Within HSE06, Sr₃AsSb (Pmmn, #59) is found to have a density of 4.278 g/cm³, a mean distance to the nearest neighbour of 3.173 Å, a lattice constant a of 4.766 Å, a lattice constant b of 7.674 Å, a lattice constant c of 9.755 Å and a mean distance from the Sb site to its 8 nearest neighbours of 3.535 Å.
W₂MoSi₂C₅ (P3m1, #156) was studied in r²SCAN, where its density equals 8.150 g/cm³, its mean distance to the nearest neighbour equals 1.948 Å, its lattice constant a equals 3.112 Å, its lattice constant c equals 14.09 Å and its mean distance from the Mo site to its 4 nearest neighbours equals 2.018 Å.
Within r²SCAN, MgAs₂O₆ (C2/m, #12) is found to have a density of 4.047 g/cm³, a mean distance to the nearest neighbour of 1.719 Å, a lattice constant a of 9.724 Å, a lattice constant b of 3.698 Å, a lattice constant c of 6.292 Å and a β of the conventional cell of 101.5 °.
TiCu₂Al₃ (P4/mmm, #123) was studied in r²SCAN, where its density equals 5.079 g/cm³, its mean distance to the nearest neighbour equals 2.604 Å, its lattice constant a equals 2.867 Å, its lattice constant c equals 10.18 Å and its mean distance from the Cu site to its 8 nearest neighbours equals 2.566 Å.
K₃RbCl₄F₄ (Amm2, #38) was studied in r²SCAN, where its density equals 2.571 g/cm³, its mean distance to the nearest neighbour equals 2.379 Å, its lattice constant a equals 5.410 Å, its lattice constant b equals 5.409 Å, its lattice constant c equals 18.56 Å and its mean distance from Rb to its 5 nearest neighbours equals 2.744 Å.
SrCuAgTe₂ (I4̄m2, #119) was studied in HSE06, where its density equals 6.454 g/cm³, its mean distance to the nearest neighbour equals 2.949 Å, its mean distance from Ag to its 8 nearest neighbours equals 2.903 Å and its mean distance from Cu to its 8 nearest neighbours equals 2.903 Å.
Within r²SCAN, Zr₃TiO₈ (P4̄3m, #215) (-0.8% biaxial strain parallel to (001)) is found to have a density of 5.758 g/cm³, a mean distance to the nearest neighbour of 1.992 Å, a shortest distance from O to its first shell of neighbours of 1.854 Å, a longest distance from O to its first shell of neighbours of 2.116 Å and a strain normal to the (001) plane of 0.623 %.
Within r²SCAN, HfZrO₄ (Cmmm, #65) is found to have a density of 7.307 g/cm³, a mean distance to the nearest neighbour of 2.085 Å, a lattice constant a of 6.842 Å, a lattice constant b of 6.858 Å, a lattice constant c of 3.233 Å and a shortest distance from Zr to another atom of 2.102 Å.
Within r²SCAN, Mg2HgZn3S6 (P3m1) is found to have a density of 4.087 g/cm³, a mean distance to the nearest neighbour of 2.376 Å, a lattice constant a of 3.929 Å, a lattice constant c of 19.38 Å and a mean distance from the S site to its 4 nearest neighbours of 2.414 Å.
TiMoNi₂Zn₂ (P3̄m1, #164) was studied in r²SCAN, where its density equals 8.385 g/cm³, its mean distance to the nearest neighbour equals 2.463 Å, its lattice constant a equals 4.225 Å, its lattice constant c equals 5.021 Å and its mean distance from the Mo site to its 14 nearest neighbours equals 2.705 Å.
Within r²SCAN, Ag₁₀CoNi (I4/mmm, #139) is found to have a density of 10.19 g/cm³, a mean distance to the nearest neighbour of 2.778 Å, a lattice constant a of 4.063 Å, a lattice constant c of 23.63 Å and a mean distance from the Ag site to its 12 nearest neighbours of 2.865 Å.
Within r²SCAN, LiInS2 (R-3m) is found to have a density of 4.126 g/cm³, a mean distance to the nearest neighbour of 2.643 Å, a lattice constant a of 3.746 Å, a lattice constant c of 18.46 Å and a mean distance from the S site to its 6 nearest neighbours of 2.655 Å. Measurements on LiInS2 (Pna21) find a density of 3.44 g/cm³ (single crystal, annealed, rose-coloured).